DFT results

Compound & Case & Method & Remark & Relative energy referenced to the average of the two adjacent charge states (if positive, not stable at any Fermi level) [eV] \\
\hline
amorphous InGaZnO$_4$ & O vacancy (charge +1; the missing O was bonded to 2 In and 2 Zn; nearest metals Zn at 1.9 Å, In at 2.1 Å, In at 2.4 Å, Ga at 3.0 Å and Zn at 3.4 Å) & HSE06 & not checked against measurements; a learned potential made the glass; it may ionize in a larger cell & 0.08 \\